Computed values

With GGA-PBEsol, we obtain for 2H-Si (at 8 GPa) a lattice parameter a of 3.732 Å, a cell length c of 6.179 Å, a calculated density of 2.502 g/cm^3, a mean nearest-neighbour distance of 2.292 Å, a shortest Si nearest-neighbour distance of 2.292 Å and a distance from silicon to the furthest atom in its first coordination sphere of 2.308 Å. Experiment gives Si (Fd-3m) at ambient pressure a density of 2.35 g/cm³ (Li-drifted detector material). Experiment gives Si (Si(IV), hexagonal hP4, P63/mmc) at ambient pressure a = 3.8, c = 6.28 Å (293 K, metastable phase).
Calculations on ordered Ga0.5Al0.5P (P3m1) (-2% uniaxial strain along [0001]) with GGA-PBEsol yield a lattice parameter a of 3.863 Å, a cell length c of 6.206 Å, a calculated density of 3.285 g/cm^3, a mean nearest-neighbour distance of 2.347 Å, a shortest Ga nearest-neighbour distance of 2.342 Å and a distance from gallium to the furthest atom in its first coordination sphere of 2.357 Å.